[HSE06] PbSn₂Si₅ [P4̄2m], ε = -2.25% along [001], all other strain components zero: theoretical smallest direct gap = 0.362 eV, energy relative to the unstrained cell = 4.642 meV/atom, uniaxial stress, positive in tension = -2.591 GPa
[HSE06] Be2HgZnS4 [Cm], on the lattice of Be2HgZnSe4: theoretical smallest direct gap = 2.358 eV
[evGW0@r²SCAN] CdMgSSe [P3m1], +3% (0001) biaxial strain: theoretical smallest direct gap = 2.658 eV
[HSE06] Ga₂ZnSTe₂Se [P1], -1.6% (100) biaxial strain: theoretical smallest direct gap = 1.900 eV